DFT results

| crystal | system | functional | remark | result |
|---|---|---|---|---|
| bare WC(0001), W termination | reaction HfCl4 → HfCl3* + Cl* at a full inhibitor layer of aniline (bound by aniline → C6H6N* + ½ H2; 3.4 per nm²), less one molecule per cell,, 0.88 nm² periodic slab, gas held at 10 Pa | transition-state theory on rev-vdW-DF2//r2SCAN+rVV10 | not checked against measurements; from a constrained structure, not a true saddle; the layer has a lower form; with estimated vibrations | log10 k<sub>r</sub> (reverse reaction, k<sub>r</sub> in s⁻¹) at 250 °C 11.0; log10 of the reactive sticking probability at 250 °C 0.0 |
| amorphous Si<sub>3</sub>N<sub>4</sub> with 4.3×10¹⁴ cm⁻² NH<sub>2</sub> and 4.3×10¹⁴ cm⁻² NH | reaction C8H18O3P* + H* → C8H18 + HO3P* at a full inhibitor layer of octylphosphonic acid (bound by OctPO3H2 + NH2* → PC8H18O3* + NH3; 4.3 per nm²), cell footprint 1.16 nm² | transition-state theory on r2SCAN+rVV10 | this method missed its lab check on layers' densities and losses; its edge-sharing tetrahedra may be unusually reactive; one patch of a glass that a learned potential made; other bonds change too; the slab has a lower form | log10 k<sub>r</sub> (reverse reaction, k<sub>r</sub> in s⁻¹) at 250 °C 10.6 |
| hydroxylated hexagonal La<sub>2</sub>O<sub>3</sub>(0001) (10.0 OH/nm²) | reaction [C4H9S]* + MoCl5 → Cl* + [C4H9S]MoCl4 at a full inhibitor layer of butanethiol (bound by BuSH + OH* → C4H9S* + H2O; 5.8 per nm²), 1.20 nm² periodic slab, gas held at 10 Pa | transition-state theory on r2SCAN+rVV10 | not checked against measurements; a higher saddle may lie on the way; an unconfirmed saddle; other bonds change too; the slab has a lower form; the surface has many forms, and lower ones may exist; with estimated vibrations | log10 k<sub>r</sub> (reverse reaction, k<sub>r</sub> in s⁻¹) at 400 °C -16.3 |
| amorphous Al<sub>2</sub>O<sub>3</sub> surface with an OH density of 7.2 nm⁻² and chemisorbed O-Ru(EtCp)* formed when Ru(EtCp)(dmpd) reacts at O-H* and releases Hdmpd | reaction Ru(EtCp)* + H2 → RuH(EtCp)* + H* (with that H on an atom that held the fragment), 1.11 nm² periodic slab, gas held at 10 Pa | transition-state theory on HSE06-D3(BJ)//r2SCAN+rVV10 | not checked against measurements; one patch of a glass that a learned potential made; the slab has a lower form | log10 k<sub>r</sub> (reverse reaction, k<sub>r</sub> in s⁻¹) at 250 °C 7.5 |